- Ca1 Hf1 O6 Pb1 Ti1 (space group Pm), at a pressure of 12 GPa: LAK (remark: doubtful: the cells may differ in a second way, such as a distortion that only some of them made, so their differences needn't come from the stated change) hole effective mass (harmonic mean over directions) 1.591 m0